Computed values

Compound  System  Functional  Remark  Minimum intra-cluster Pt-Pt bond length [angstrom]  min. distance to a surface oxygen atom [angstrom]  qB(cluster) [e]  Hirshfeld net spin population N↑ − N↓ of the cluster [Bohr magnetons]  Adhesion energy relative to the free cluster frozen in its supported geometry (positive = bound) [eV]
RuO2(110)-supported Pt_3 cluster (bare support)  lowest heaped or upright form  PBEsol  the slab's magnetism may be an artefact  2.41  1.97  0.51  0.0  5.46
cluster of 5 Pt atoms on W(110) precovered with 0.5 ML of O at threefold sites in a (2×1) pattern  lowest flat-lying form  r2SCAN+rVV10  the flat form may be barely stable, or a saddle; the flat form isn't level  2.71  1.95  -1.93  0.0  17.22